DFT results

[PBE] AlGaNP in P6̄m2, No. 187: formation energy per atom = -0.04 eV/atom
[r2SCAN] ruthenium cobalt nickel silicide RuCoNi₂Si₈ in P2/m, No. 10 (remark: doubtful: it includes the strain energy of another functional's geometry): formation energy per atom = -0.37 eV/atom
[r2SCAN+rVV10] tin zinc selenide SnZnSe₂ in P6̄m2, No. 187: formation energy per atom = -0.44 eV/atom
[PBEsol+D3(BJ)] CuSe in P63/mmc (remark: doubtful: it includes the strain energy of another functional's geometry): formation energy per atom = -0.06 eV/atom; vs experimental value: CuSe (α, P63/mmc): formation enthalpy -39.5 kJ/mol (298.15 K, direct synthesis calorimetry)